First-principles data

Formula & Symmetry & System & Theory & Remark & Result \\
\hline
NiAu3 & P4/mmm & -4.5% biaxial strain in the (001) plane, other dimensions held & r²SCAN & without LO-TO splitting & top optical phonon 258 cm⁻¹ \\
Tl2HSeBr & P21/m & +2.4% biaxial strain in the (001) plane, other dimensions held & PBEsol & - & energy relative to the unstrained cell 3.298 meV/atom; mean in-plane stress, positive in tension 0.768 GPa \\
O1-nickel dioxide & P-3m1, No. 164 & +3% shear, axes [11-20] and [0001] & MACE-MPA-0+D3(BJ) (machine-learned potential) & doubtful: it relaxed to a cell whose proportions differ from the given one's by over 8% & lowest optical phonon at the zone centre (negative if imaginary) 433.6 cm⁻¹ \\
stannite CdCu$_2$SiTe$_4$ & - & biaxially strained by +0.5% in the (001) plane & r²SCAN & - & volume 28 Å³ per atom \\